- Pt9AuCu2 intermetallic (space group P4/mmm), Va(Pt)^{0} defect (site 1 of 4), supercell size: 48 atoms, reference: pure elements: hybrid DFT (HSE06) (remark: doubtful: it includes the strain energy of another functional's geometry) formation energy 0.76 eV
- indium gallium aluminum arsenide (In2Ga2Al3As7) (space group Cm), Va(As)^{0} defect (site 2 of 7), supercell size: 56 atoms, reference: pure elements: r²SCAN+D3(BJ) (remark: doubtful) formation energy 2.48 eV
- scandium vanadium rhodium boride (Sc2VRh5B2) (space group P4/mbm), Sc(Rh)^{0} defect (14-fold site), supercell size: 40 atoms, reference: pure elements: DFT (PBEsol) formation energy 1.56 eV
- Ca2MgZn3 (space group P63/mmc), neutral Zn-on-Ca antisite, 36-atom cell, from the pure elements: hybrid DFT (HSE06) (remark: doubtful: it includes the strain energy of another functional's geometry) formation energy 0.64 eV
- lanthanum tin oxide (La6SnO12) (space group R-3), O(i)^{0} defect, supercell size: 38 atoms, reference: pure elements: DFT (PBEsol) formation energy 0.07 eV
- TiNbSi2As2 (space group P4mm), neutral As vacancy (next to 4 As, 4 Nb and 1 Ti), 24-atom cell, from the pure elements: DFT (r2SCAN) formation energy 2.93 eV
- Se3TeZn4 (space group I-42m), Zn(Te)^{0} defect, supercell size: 32 atoms, reference: pure elements: PET-OMat-S (machine-learned potential) formation energy 3.27 eV
- calcium platinum zinc silicide (Ca2Pt3ZnSi4) (space group P-4m2), Zn(Si)^{0} defect (site 3 of 3), supercell size: 40 atoms, reference: pure elements: DFT (PBEsol) formation energy 0.76 eV
- hafnium nickel silicide (HfNi9Si2) (space group P4/mmm), Va(Hf)^{0} defect, supercell size: 48 atoms, reference: pure elements: DFT (PBEsol) formation energy 4.17 eV
- AgCu2 intermetallic (space group Fd-3m), Ag(Cu)^{0} defect, 48-atom host supercell, Cu-rich regime: BEEF-vdW (remark: doubtful: it includes the strain energy of another functional's geometry) formation energy 0.57 eV
- Pt2SSe7Sn2 (space group P1), Va(Pt)^{0} defect (next to 6 Se), supercell size: 36 atoms, reference: pure elements: rVV10 formation energy 2.94 eV
- CaMg8Al4 intermetallic (space group C2/m), Ca(Mg)^{0} defect (14-fold site), supercell size: 26 atoms, reference: pure elements: r²SCAN-L (remark: doubtful: it includes the strain energy of another functional's geometry) formation energy -0.10 eV
- InGa6AlSb8 (space group P1), neutral In-on-Ga antisite (site 6 of 6), 32-atom cell, from the pure elements: DFT (r2SCAN) formation energy 0.02 eV
- Y2PtAg (space group P4/mmm), neutral Y-on-Pt antisite, 32-atom cell, from the pure elements: hybrid DFT (HSE06) (remark: doubtful: it includes the strain energy of another functional's geometry) formation energy 3.80 eV
- zinc metatitanate (space group P-1), Va(Zn)^{0} defect, supercell size: 30 atoms, reference: pure elements: DFT (PBEsol) formation energy 5.60 eV
- K4MnBr6 (space group R-3c), neutral Mn vacancy, 44-atom cell, from the pure elements: DFT (PBEsol) formation energy 2.02 eV